rSCAN run on Si finished: energy referenced to the white-tin (A5) structure = -425.7 meV atom⁻¹
DFT-PBE run on alpha-Sn finished: energy referenced to the white-tin (A5) structure = -38.22 meV atom⁻¹